Compound	Case	Functional	Remark	Initial-state In 1s core-level binding energy shift relative to the In average in the defect-free film [eV]	Initial-state indium 1s core-electron binding energy minus that of the same atom without the defect [eV]
low-density amorphous InGaZnO4 (5.24 g/cm³)	In atom (bonded to 5 O; 3.95 Å from the defect) at an O vacancy (charge +2; the missing O was bonded to 2 In and 2 Zn; nearest metals Zn at 2.3 Å, In at 2.5 Å, Zn at 3.1 Å, Ga at 3.3 Å and In at 3.3 Å)	r²SCAN	not checked against measurements; a learned potential made the glass; without the cell's charged background, about 0.2 eV higher per unit of positive charge; with the core hole its sign may differ	0.13	-0.22